Simulation summary

r2SCAN+rVV10 gives monoclinic NpSe2Cl2 (space group #12) a computed E_g (direct) of 0.70 eV and a bandgap calculated with spin–orbit coupling (SOC) of 0.67 eV.

r²SCAN gives trigonal AcMnIO6 (space group #149) a computed E_g (direct) of 0.93 eV and a bandgap calculated with spin–orbit coupling (SOC) of 0.89 eV.

HSE predicts that monoclinic PaOCl (space group #12) has a computed E_g (direct) of 1.25 eV.

HSE predicts that monoclinic Cs2CaZn2S4 (cesium calcium zinc sulfide) (space group #12) has a computed E_g (direct) of 3.71 eV and a bandgap calculated with spin–orbit coupling (SOC) of 3.70 eV.

HSE gives triclinic MgFeV(P2O7)2 (space group #1) a computed E_g (direct) of 2.35 eV.

HSE predicts that orthorhombic BaCa2ZnSe4 (barium calcium zinc selenide) (space group #63) has a computed E_g (direct) of 2.93 eV and a bandgap calculated with spin–orbit coupling (SOC) of 2.49 eV.

r2SCAN+U+rVV10 predicts that trigonal Mn2BrF3 (space group #164) has a computed E_g (direct) of 3.36 eV.

HSE predicts that monoclinic C5H5NO3SZn (space group #14) has a computed E_g (direct) of 4.32 eV and a bandgap calculated with spin–orbit coupling (SOC) of 4.06 eV.

HSE predicts that orthorhombic Ca2SiTe4 (space group #62) has a computed E_g (direct) of 2.20 eV, a bandgap calculated with spin–orbit coupling (SOC) of 1.89 eV and a computed E_g^dir (with SOC) of 1.92 eV.

r2SCAN+rVV10 gives Tl3SmSc2Te6 (space group C2/m) (remark: 4f levels left out) a computed E_g (direct) of 0.82 eV, a bandgap calculated with spin–orbit coupling (SOC) of 0.25 eV and a computed E_g^dir (with SOC) of 0.68 eV.

HSE gives rhombohedral LiSr3FeO6 (lithium strontium iron oxide) (space group #167) a computed E_g (direct) of 2.81 eV.

HSE predicts that orthorhombic KNi(SO4)F (space group #33) has a computed E_g (direct) of 5.74 eV.

r2SCAN+rVV10 gives monoclinic TlMgAuSe2 (thallium magnesium gold selenide) (space group #13) a computed E_g (direct) of 1.75 eV and a bandgap calculated with spin–orbit coupling (SOC) of 1.36 eV.

HSE gives rhombohedral MnFe3Sn2(PO4)6 (space group #146) a computed E_g (direct) of 1.32 eV and a bandgap calculated with spin–orbit coupling (SOC) of 1.24 eV.

HSE predicts that monoclinic C17H20ClN (space group #4) has a computed E_g (direct) of 4.78 eV and a bandgap calculated with spin–orbit coupling (SOC) of 4.78 eV.

r2SCAN+rVV10 predicts that KTlNpCl6 (space group P-31c) has a computed E_g (direct) of 1.79 eV and a bandgap calculated with spin–orbit coupling (SOC) of 1.54 eV.

r2SCAN+rVV10 gives monoclinic Rb12O5F2 (space group #12) a computed E_g (direct) of 1.31 eV.

HSE gives triclinic C2H14F4O5SZr (space group #2) a computed E_g (direct) of 6.35 eV and a bandgap calculated with spin–orbit coupling (SOC) of 6.33 eV.

HSE gives tetragonal Tl4NpO5 (thallium neptunium oxide) (space group #87) a computed E_g (direct) of 2.55 eV.

HSE predicts that monoclinic ordered Ge0.3125Si0.6875 (space group #8) has a computed E_g (direct) of 1.12 eV and a bandgap calculated with spin–orbit coupling (SOC) of 1.02 eV.

r²SCAN gives trigonal AcCuSbH (space group #156) a computed E_g (direct) of 1.32 eV and a bandgap calculated with spin–orbit coupling (SOC) of 0.40 eV.

HSE gives tetragonal Cs4K2CuSi2O8 (space group #136) a computed E_g (direct) of 4.19 eV.

r2SCAN+rVV10 gives monoclinic Rb2LaBiTe4 (rubidium lanthanum bismuth telluride) (space group #10) a computed E_g (direct) of 1.90 eV and a bandgap calculated with spin–orbit coupling (SOC) of 1.15 eV.

HSE gives triclinic C24H32N2O4 (space group #2) a computed E_g (direct) of 3.52 eV and a bandgap calculated with spin–orbit coupling (SOC) of 3.48 eV.